Simulation summary

SnGe2SSe5 [Cm, no. 8] by PET-MAD-S 1.6+D3(BJ) (machine-learned potential) => heat of formation -0.27 eV atom⁻¹